Formula  Symmetry  System  Theory  Remark  Result
rutile TiO2  #136  Ag on the Ti site (Ag_{Ti}), at the chemical potential limit most favorable to the defect  r2SCAN with HSE06 band edges  -  energy of defect formation with the Fermi level at the gap centre 2.70 eV
Ca2SiB2O7  P-421m  interstitial O, in the growth that favours it most  r2SCAN with HSE06 band edges  -  energy of defect formation with the Fermi level at the gap centre 1.06 eV
ZnCr2Te4  Fd-3m  (100) surface, ending in 2 Te over 2 Cr  r2SCAN+rVV10  -  vacuum work function 5.15 eV
YNbO4  #12  missing O atom (v_{O}), atomic position 4i: 0.13, 0, 0.97  r2SCAN with HSE06 band edges  further charges may be stable; By its imaginary polar vibration the perfect crystal would distort at 0 K, and these numbers are for the undistorted form  emission FWHM at 300 K for hole capture in charge state +1 0.77 eV
AgHg2InS4  #121  (001) surface, top layer a half-occupied layer of Hg, then 2 S, from the bulk band edges  r2SCAN+rVV10  -  electron affinity χ 5.29 eV
BN  F-43m  O on N's site  HSE06  -  metastable E(+1/0) - E_VBM 5.42 eV; metastable E_CBM - E(+1/0) 0.37 eV; metastable E(0/−1) - E_VBM 5.40 eV; metastable E_CBM - E(0/−1) 0.39 eV
2H-MoSe2  -  (0001) surface, top layer Se, then Mo, from the bulk band edges  r2SCAN+rVV10  -  electron affinity χ 4.21 eV
Ba2Ta3.5Nb11.5O32  #148  chemically disordered alloy  r²SCAN  -  E_form -2.92 eV/atom